First-principles data

## RbKPdTe2 (Imm2, no. 44), wavelength: 10600
at 10600 nm, r2SCAN carried to HSE06's gap by Miller's rule results
largest effective nonlinear optical coefficient d_eff under phase matching at 10600 nm: 0.87 pm/V
NLO FOM d²/n³ (phase-matched, 10600 nm): 0.07 pm²/V²
orientationally averaged second-order non-linear coefficient d for a 10600 nm pump: 1.69 pm/V
largest second-harmonic d coefficient for all-parallel polarisations at a fundamental wavelength of 10600 nm: 2.76 pm/V